Formula; Case; Functional; Remark; pre-reactive complex energy relative to the separated reactants (free molecule and empty glass) [eV]
hydrogenated amorphous silicon carbonitride (SiCN:H) with 39% H (modelled as Si36N22C28H54); reaction Si-CH3 + HBr → Si-Br + CH4 of one molecule with one Si-CH3 bond, at one 1.87 Å bond picked as typical, with the attacked Si bonded to 1 H and 3 C, and the leaving C to 3 H and 1 Si at angles of 105°, 113° and 114° to the bond; PBE0-D3(BJ) on r2SCAN+rVV10 geometries; "not checked against measurements; the glass is a bond-switching model"; -0.22